Calculations on one impact of a neutral 25 eV Ar atom on β-Si3N4(0001) with 6.0 NH2 and 6.0 NH per nm², after adding 5.3 HCl per nm² (incident along the normal, on a line that passes 1.56 Å from Cl 2.5 Å above the top and 0.60 Å from H 0.7 Å above the top, slab at 0 K, depths below the host's highest atom, negative above it) with r2SCAN molecular dynamics (remark: one trajectory, not a mean) yield a total kinetic energy of the slab atoms after 39 fs of 4.82 eV, a total kinetic energy of the slab atoms after 46 fs of 4.38 eV, a total kinetic energy of the slab atoms after 71 fs of 7.50 eV, a total kinetic energy of the slab atoms after 72.4 fs of 8.05 eV, a total kinetic energy of the slab atoms after 206.8 fs of 8.19 eV and a total kinetic energy of the slab atoms after 329 fs of 6.43 eV.
Calculations on one impact of a neutral 25 eV H atom on amorphous SiO2 bearing F, in a rearranged configuration (incident along the normal, on a line that passes 0.56 Å from F 1.4 Å below the top and 0.92 Å from Si 2.3 Å below the top, slab at 0 K, depths below the host's highest atom, negative above it) with r2SCAN molecular dynamics (remark: one trajectory, not a mean; a learned potential made the glass) yield a total kinetic energy of the slab atoms after 6.2 fs of 1.30 eV, a total kinetic energy of the slab atoms after 7.2 fs of 1.38 eV, a total kinetic energy of the slab atoms after 19.7 fs of 2.72 eV, a total kinetic energy of the slab atoms after 26.8 fs of 3.39 eV, a total kinetic energy of the slab atoms after 33 fs of 4.07 eV and a total kinetic energy of the slab atoms after 50.6 fs of 5.18 eV.
Calculations on one impact of a neutral 25 eV Ar atom on GaN (0001) bearing three Cl atoms for each four Ga atoms of the top layer (incident along the normal, aimed at a point 0.1 Å from the middle of the widest gap between the top atoms, on a line that passes 0.89 Å from Ga 0.1 Å below the top and 0.96 Å from N 0.7 Å below the top, slab at 0 K, depths below the host's highest atom, negative above it) with r2SCAN molecular dynamics (remark: one trajectory, not a mean) yield a total kinetic energy of the slab atoms after 1.2 fs of 0.00 eV, a total kinetic energy of the slab atoms after 7.1 fs of 0.00 eV, a total kinetic energy of the slab atoms after 13 fs of 0.01 eV, a total kinetic energy of the slab atoms after 19.1 fs of 0.10 eV, a total kinetic energy of the slab atoms after 25.6 fs of 0.68 eV and a total kinetic energy of the slab atoms after 32.5 fs of 2.05 eV.
Calculations on one impact of a neutral 50 eV Ar atom on aminated monoclinic HfO2(001), with 3.8 bridging NH2 and 3.8 bridging OH per nm², after adding 3.8 HF per nm² (incident along the normal, on a line that passes 0.12 Å from F 0.3 Å above the top and 1.94 Å from Hf 0.8 Å below the top, slab at 0 K, depths below the host's highest atom, negative above it) with r2SCAN molecular dynamics (remark: the total energy wasn't well conserved; one trajectory, not a mean) yield a total kinetic energy of the slab atoms after 30 fs of 24.96 eV, a total kinetic energy of the slab atoms after 61.1 fs of 21.64 eV, a total kinetic energy of the slab atoms after 97.1 fs of 14.96 eV, a total kinetic energy of the slab atoms after 110.6 fs of 17.61 eV, a total kinetic energy of the slab atoms after 124.1 fs of 17.03 eV and a total kinetic energy of the slab atoms after 151.1 fs of 19.32 eV.